- wurtzite GaN [P63mc], beryllium–fluorine defect pair (Be_Ga–F_i), minimum-energy configuration at every charge state: HSE06 (remark: not checked against measurements) relaxation volume ΔV_rel of the 0 charge state 3.1 Å3, strain derivative of the formation energy in charge state 0 under tensile biaxial strain in the (001) plane -118 meV/%, strain sensitivity of the defect formation energy under [100] uniaxial tensile stress, signed minimum over orientations (q = 0) -85 meV/%, maximum ∂E_form/∂ε over orientations, uniaxial tension along [100] with lateral relaxation, charge state 0 44 meV/%
- CuAu-I ordered InGaAs2 [P-4m2], beryllium–vacancy defect pair (Be_Ga–V_As), ordered alloy, ground-state structure in each charge state: DD-r2SCAN (remark: not checked against measurements) relaxation volume at charge +2, Fermi level at the top of the valence band 12.4 Å3, defect relaxation volume in charge state +2 at E_F = E_CBM 44.3 Å3, sensitivity of the defect formation energy to biaxial tensile strain in the (001) plane, charge state +2, electron chemical potential at the VBM -126 meV/%, min ∂E_form/∂ε for uniaxial stress along tetragonal [100], tension positive, minimum taken over orientations, charge state q = +2, ε_F = VBM -103 meV/%, max. dE_f/dε over orientations (uniaxial stress ∥ [100], tetragonal cell, tensile ε > 0, q = +2, E_F = E_VBM) -20 meV/%
- α-Al2O3, iron at an interstitial site, minimum-energy configuration at every charge state: DD-r2SCAN (remark: not checked against measurements) relaxation volume at charge +1, Fermi level at the top of the valence band 11.3 Å3, defect relaxation volume in charge state +1 at E_F = E_CBM 19.3 Å3
- c-BN, sulfur–silicon defect pair (S_N–Si_B), minimum-energy configuration at every charge state: HSE06 (remark: the pair may not be bound; not checked against measurements) relaxation volume at charge +1, Fermi level at the top of the valence band 16.8 Å3, defect relaxation volume in charge state +1 at E_F = E_CBM 17.3 Å3, sensitivity of the defect formation energy to biaxial tensile strain in the (001) plane, charge state +1, electron chemical potential at the VBM -661 meV/%, strain derivative of the defect formation energy for uniaxial stress along [110] (tensile strain positive), charge state +1, E_F at the VBM, minimum over defect orientations -363 meV/%, strain coefficient of the formation energy (tension positive) for uniaxial loading along [110] with free lateral relaxation, most positive over orientations, charge +1, Fermi level at E_V -304 meV/%
- monoclinic ZrO2 [P21/c], C on O's site next to Cl on O's site, in its lowest form at each charge: HSE06 (remark: not checked against measurements) relaxation volume at charge -1, Fermi level at the top of the valence band 18.2 Å3, defect relaxation volume in charge state -1 at E_F = E_CBM 18.7 Å3, sensitivity of the defect formation energy to biaxial tensile strain in the (001) plane, charge state -1, electron chemical potential at the VBM -186 meV/%, formation energy strain slope, uniaxial tension ∥ [100], q = -1, E_F − E_VBM = 0 -191 meV/%
- MgO [Fm-3m], Ga on Mg's site next to interstitial H, in its lowest form at each charge: HSE06 (remark: the pair may not be bound; not checked against measurements) relaxation volume at charge +2, Fermi level at the top of the valence band 5.7 Å3, defect relaxation volume in charge state +2 at E_F = E_CBM 26.3 Å3, sensitivity of the defect formation energy to biaxial tensile strain in the (001) plane, charge state +2, electron chemical potential at the VBM -81 meV/%, strain derivative of the defect formation energy for uniaxial stress along [110] (tensile strain positive), charge state +2, E_F at the VBM, minimum over defect orientations -59 meV/%, strain coefficient of the formation energy (tension positive) for uniaxial loading along [110] with free lateral relaxation, most positive over orientations, charge +2, Fermi level at E_V -18 meV/%
- wurtzite AlN, beryllium–hafnium defect pair (Be_Al–Hf_Al), minimum-energy configuration at every charge state: DD-r2SCAN (remark: not checked against measurements) relaxation volume ΔV_rel of the 0 charge state 3.2 Å3, strain derivative of the formation energy in charge state 0 under tensile biaxial strain in the (001) plane -151 meV/%, strain sensitivity of the defect formation energy under [100] uniaxial tensile stress, signed minimum over orientations (q = 0) -55 meV/%, maximum ∂E_form/∂ε over orientations, uniaxial tension along [100] with lateral relaxation, charge state 0 -51 meV/%
- rhombohedral perovskite LaAlO3, silicon–vacancy defect pair (Si_Al–V_La), minimum-energy configuration at every charge state: HSEsol (remark: rough, as the host's stress is far from linear; not checked against measurements) relaxation volume at charge -2, Fermi level at the top of the valence band -6.5 Å3, defect relaxation volume in charge state -2 at E_F = E_CBM -2.9 Å3, sensitivity of the defect formation energy to biaxial tensile strain in the (001) plane, charge state -2, electron chemical potential at the VBM 206 meV/%, formation energy strain slope, uniaxial tension ∥ [100], q = -2, E_F − E_VBM = 0 38 meV/%
- zinc blende GaP [F-43m], technetium incorporated on the gallium sublattice, minimum-energy configuration at every charge state: HSE06 (remark: not checked against measurements) relaxation volume at charge -1, Fermi level at the top of the valence band -2.6 Å3, defect relaxation volume in charge state -1 at E_F = E_CBM 0.6 Å3, sensitivity of the defect formation energy to biaxial tensile strain in the (001) plane, charge state -1, electron chemical potential at the VBM 16 meV/%, strain derivative of the defect formation energy for uniaxial stress along [110] (tensile strain positive), charge state -1, E_F at the VBM, minimum over defect orientations -8 meV/%, strain coefficient of the formation energy (tension positive) for uniaxial loading along [110] with free lateral relaxation, most positive over orientations, charge -1, Fermi level at E_V 24 meV/%
- 4H-SiC [P63mc], As on Si's site next to interstitial C, in its lowest form at each charge: HSE06 (remark: not checked against measurements) relaxation volume at charge -1, Fermi level at the top of the valence band 14.2 Å3, defect relaxation volume in charge state -1 at E_F = E_CBM 13.8 Å3, sensitivity of the defect formation energy to biaxial tensile strain in the (001) plane, charge state -1, electron chemical potential at the VBM -446 meV/%, strain derivative of the defect formation energy for uniaxial stress along [100] (tensile strain positive), charge state -1, E_F at the VBM, minimum over defect orientations -266 meV/%, strain coefficient of the formation energy (tension positive) for uniaxial loading along [100] with free lateral relaxation, most positive over orientations, charge -1, Fermi level at E_V -8 meV/%
- RhSi [Pnma], phosphorus at an interstitial site, energetically most favorable site, P dislodges Si and takes its place, 6 Rh and 2 Si around P, host Si moved off regular sites: r²SCAN (remark: rough, from a coarse k-mesh) relaxation volume 14.8 Å3
- zinc blende GaAs, copper–lithium defect pair (Cu_Ga–Li_i), minimum-energy configuration at every charge state: DD-r2SCAN relaxation volume at charge -1, Fermi level at the top of the valence band 1.3 Å3, defect relaxation volume in charge state -1 at E_F = E_CBM -16.9 Å3, sensitivity of the defect formation energy to biaxial tensile strain in the (001) plane, charge state -1, electron chemical potential at the VBM -7 meV/%, strain derivative of the defect formation energy for uniaxial stress along [110] (tensile strain positive), charge state -1, E_F at the VBM, minimum over defect orientations -4 meV/%, strain coefficient of the formation energy (tension positive) for uniaxial loading along [110] with free lateral relaxation, most positive over orientations, charge -1, Fermi level at E_V -3 meV/%